Computed values

At the r2SCAN meta-GGA level, Tl at the Σ9 symmetric tilt grain boundary with [1-10] tilt axis and (221) habit plane in fcc Au (substitutional at the most open Au site, one solute per 0.77 nm²) (remark: this method missed its lab check) shows a segregation energy from a substitutional site in bulk Au (negative if bound) of -0.42 eV.